| Formula | Symmetry | Case | Functional | Remark | Result |
|---|---|---|---|---|---|
| a free-standing (111) film of 5 cation layers cut from polar orthorhombic (Pca21) Hf0.5Zr0.5O2 | - | polar axis c, Hf and Zr in alternate planes, with 1 × (O added as a peroxide) on each face per 45 Å² cell | r2SCAN+rVV10 | not checked against measurements; the k-mesh can miss a band edge | EA (bulk band edge, positive polar face) 1.96 eV; bulk-based EA of the negatively polarized surface 3.85 eV |
| methyl-terminated amorphous SiO2 with residual OH (2.8 Si-CH3 and 1.4 OH per nm²), a model of SiOCH | - | (ethylcyclopentadienyl)(pyrrolyl)ruthenium adsorbed on a full inhibitor layer of (dimethylamino)trimethylsilane (bound by SiMe3(NMe2) + H* → SiC3H9* + C2H7N; 0.7 per nm²), 1.45 nm² cell, gas at 10 Pa | transition-state theory on r2SCAN+rVV10 | not checked against measurements; one patch of a glass that a learned potential made; the slab may have a lower form; with estimated vibrations | lg θ_eq for molecular adsorption at 250 °C, with no reactions considered -8.3 |
| β-Si3N4(0001) with 6.0 Cl and 6.0 NH per nm² | - | band of the N-H stretch of weakly hydrogen-bonded NH bonded to two Si (9 modes per cell), 1.5 nm² cell | PBEsol | not checked against measurements | surface-normal component of the infrared intensity per cell 99 km/mol |
| cristobalite-like GeSe2 | I-42d | interstitial B | DD-RSH-CAM | a lower state may be missing; the guest may have taken a host atom's site; a charge may not be stable; this method missed its lab check | transition level ε(3+/2+) measured from the VBM 0.22 eV; transition level ε(3+/2+) measured down from the CBM 2.66 eV |
| Ti2AlC MAX phase | P63/mmc | - | r²SCAN | not checked against measurements | C-p fraction of the projected DOS at the Fermi energy 2 % |
| the reaction SiH3SiH2* → SiH3* + SiH2* on Si-terminated PtSi(011) (axes b < a < c) | - | - | harmonic transition-state theory on rev-vdW-DF2 | this method missed its lab check on barriers | log10 k_f(200 °C) in s⁻¹ 5.1; log10 k_f(300 °C) in s⁻¹ 6.4; log10 k_f(400 °C) in s⁻¹ 7.4; log10 of the reverse rate constant in s⁻¹ at 300 °C, per site at unit coverages 3.0 |
| F⁻ production by DEA to gas-phase CF3OH with CF2OH as the neutral fragment | - | parent molecule: trifluoromethanol | r2SCAN-D4//ωB97X-D3(BJ) | not checked against measurements | thermochemical threshold at 0 K 2.02 eV |
| Al(CH3)ClF adsorbed on Al-terminated Al3Ta(110) | - | - | r2SCAN+rVV10//rev-vdW-DF2 | the same calculation in rev-vdW-DF2 missed its lab check | E_ad (negative = bound) -2.26 eV; energy of formation from Al(s), CH4(g), HCl(g), HF(g) and H2(g) -4.05 eV |
| the gas-phase reaction Pd(hfac)2 + NH3 → Pd(NH2)(hfac) + Hhfac | - | hfac: hexafluoroacetylacetonato | ωB97M(2)//PBE0-D3(BJ) | not checked against measurements | 298 K reaction enthalpy 176.1 kJ mol⁻¹ |
| the gas-phase addition WO2Cl2 + H2 → WH(O)(OH)Cl2 | - | - | ωB97M-V//ωB97X-D3(BJ) | - | Eckart-barrier tunneling enhancement factor at the highest saddle point at 100 °C 13; Eckart-barrier tunneling enhancement factor at the highest saddle point at 200 °C 3.8; Eckart-barrier tunneling enhancement factor at the highest saddle point at 300 °C 2.3; Eckart-barrier tunneling enhancement factor at the highest saddle point at 400 °C 1.8 |
| cubic Cu | Fm-3m | one argon atom captured by a single vacancy | r2SCAN+rVV10 on rescaled r2SCAN geometries | not checked against measurements; the small cell strains the interstitial, raising its energy | log₁₀ c_v for 50% Ar trapping at 100 °C (c_v in vacancies per host atom) -61.1; log₁₀ c_v for 50% Ar trapping at 400 °C (c_v in vacancies per host atom) -33.4; log₁₀ c_v for 50% Ar trapping at 800 °C (c_v in vacancies per host atom) -20.6 |
| polar orthorhombic (Pca21) HfO2 with Ti on 12.5% of the cation sites | - | stress-free, one quasi-random Hf28Ti4O64 cell, single domain, axis 1 the long one and 3 along the polarization as counted from fluorite | HSE06 | not checked against measurements; functionals disagree widely | piezoelectric charge constant d33 -4.9 pm/V; d33,f piezo coefficient of a clamped thin film (c-axis direction) -6.94 pm/V |
| ZnO | - | V_O center, charge +1, spin 1/2, about C3v symmetry, nucleus: O with 4 Zn at 1.97 Å, 4.9 Å from the atom with the most spin, mean of 6 alike | HSE06 | this charge is never the stable one | isotropic part of the ¹⁷O hyperfine tensor -1.29 MHz; A_dip(¹⁷O) (A∥ = A_iso + 2A_dip) -0.22 MHz; C_Q(¹⁷O) 0.03 MHz; atomic spin population (Voronoi partitioning) 0.001 electrons; p-projected spin magnetization within the atom's PAW sphere 0.001 electrons |
| (33-62) twinning boundary in the WC-type phase of MoP | - | - | PBEsol + Landauer transport | the same calculation in r2SCAN missed its lab check on pure metals' clean boundaries | RA product 3.13 fΩ m²; electron reflection coefficient R (mean) 66.8 %; Landauer G/A 0.2134 ×10¹⁵ S/m² |
| intermediate in the aqueous cleavage of the Si-O bond of Si(OH)-O at a corner of the cube Si8O12, whose other corners bear H (a cluster model of SiO2) by water | - | 3 further explicit waters, in pure water, associative path; at this point: adduct | ωB97M-V/SMD//B3LYP-D4 | - | Si-O Wiberg bond order (bond to the leaving group) 0.66; IAO partial charge of the central Si 1.90 e; charge of the departing O atom in the intrinsic atomic orbital basis -1.01 e |
| amorphous oxide with a metal composition of In:Ga:Zn = 5:1:6 | - | O atom (bonded to 1 In and 3 Zn; 1.70 Å from the defect) at interstitial H (charge +1; as a hydroxyl; nearest metals Zn at 2.2 Å, Zn at 2.3 Å, Zn at 2.4 Å, In at 2.8 Å and In at 2.9 Å) | r²SCAN | such values missed their lab check; a learned potential made the glass | electric quadrupole coupling constant C_Q of the O-17 nucleus -3.08 MHz; η_Q 0.87 |
| gaseous CuCl(NMe3) | - | name: chloro(trimethylamine)copper | r2SCAN-D4//ωB97X-D3(BJ) | not checked against measurements; the double hybrid and the other functionals disagree | vertical ionization potential 8.36 eV; AIE 8.17 eV |
| the reaction Ru(CH3)Cp(CO)2* + O* → Ru(CH3)Cp(CO)* + CO2* on Ru(0001) | - | - | optB88-vdW//rev-vdW-DF2 | this method puts whole depositions too far uphill | energy change of the surface reaction, each species adsorbed on its own 0.92 eV |
| gas-phase dissociation PMe2(NHMe) → PMe(NHMe) + CH3 | - | - | CCSD(T)//ωB97X-D3(BJ) | not checked against measurements | BDE at 0 K 2.94 eV |
| amorphous InGaZnO4 of low density (4.75 g/cm³) | - | Ga atom (bonded to 5 O; 3.08 Å from the defect) at an O vacancy holding one H (charge -1; as H on metal; the missing O was bonded to 2 In and 1 Zn; nearest metals In at 1.4 Å, In at 2.4 Å, Zn at 2.6 Å, Ga at 3.1 Å and In at 3.7 Å) | r²SCAN | not checked against measurements; a learned potential made the glass; metals trap two of the electrons, and in HSE06 such forms are almost never as stable as charge +1; without the cell's charged background, about 0.2 eV higher per unit of positive charge; with the core hole its sign may differ | initial-state Ga 1s core-level binding energy shift relative to the Ga average in the defect-free film -0.03 eV; change in the atom's initial-state Ga 1s binding energy on introducing the defect -0.17 eV |
| bare a-Al2O3 | - | surface Al atom (bonded to 4 O, and to F of the adsorbate; 2.4 Å below the adsorbate-free surface's top heavy atom) beside intact adsorbed HF, coverage 0.90 per nm² | r2SCAN ΔSCF on r2SCAN+rVV10 geometries | its lab check passed, but had no case like this; one small patch, and a learned potential made the glass; its calibration, in a metal, may not carry over; at best metastable, as a reacted form is lower | Al 2p3/2 XPS peak position on a binding-energy scale zeroed at the adsorbate-free surface's vacuum level and calibrated with one measured line 80.59 eV |
| gaseous ScH(NHMe)2⁻ | - | doublet, anion of: hydridobis(methylamido)scandium | ωB97X-D3(BJ) | - | Hirshfeld charge on Sc 0.00 e; partial charge (Hirshfeld) of the lone H on central Sc -0.29 e; Hirshfeld charge on each methylamido ligand -0.36 e; Hirshfeld spin population on the Sc atom 0.93; Hirshfeld spin population ρ_spin of the single-atom H substituent on the central Sc 0.01; Hirshfeld spin population on each methylamido ligand 0.04 |
| an O vacancy with added H near the interface of amorphous Al2O3 on amorphous In3GaZn2O8 | - | 6.7 Å into the amorphous In3GaZn2O8 from interface 2 | HSE06 | one site in one model; shallow levels aren't counted; the passivant doesn't stay bonded at the defect; includes a wider rearrangement of the stack | stable defect charge from VBM to CBM of amorphous In3GaZn2O8 3 e |
| adsorbed SiF4 on clean InP(110) | - | coverage 0.68 per nm², intact | r2SCAN+rVV10 | - | deformation energy of the substrate 0.01 eV; adsorbate contribution to the deformation energy 0.02 eV; interaction energy between the deformed adsorbate and the deformed surface -0.50 eV; nonlocal correlation contribution to the adsorption energy (dispersion) -0.20 eV; zero-point energy change upon adsorption (ΔZPE) 0.01 eV; maximum harmonic frequency of the adsorbate 1031 cm⁻¹ |